Calculated properties

At the PBEsol level, ordered SnPtS0.5Se3.5 [P3m1] shows a theoretical band gap Eg of 0.00 eV.